The Li_Ag defect (4-fold site) in LaAg2Al2 [Cmme, no. 67] (1 out of 12) was studied in DFT (r2SCAN), where its ΔE_sub equals 0.4 eV. Within DFT-PBEsol, Cu substituting for Mg in Mg2Rh5CoB2 [P4/mbm] (1 in 8) is found to have a D(E) averaged from about 0.4 eV below to about 0.4 eV above E_F of 0.606 states/eV per atom, a spin polarization ratio near the Fermi energy of -33.01 %, a net spin magnetisation per cell of 11.06 μ_B and a largest atomic spin magnetic moment of 2.038 μ_B. Within hybrid DFT (HSE06), the Si_Ge defect (next to 5 Ge, 1 Ta and 4 Ti) in Ti2TaGe6 [C222, no. 21] (1 out of 24) is found to have a D(E) averaged from about 0.4 eV below to about 0.4 eV above E_F of 0.262 states/eV per atom. Within MACE-MPA-0 (machine-learned potential), Ti2FePtSb2 [I-42d, no. 122] is found to have an enthalpy of formation of -0.7 eV atom⁻¹.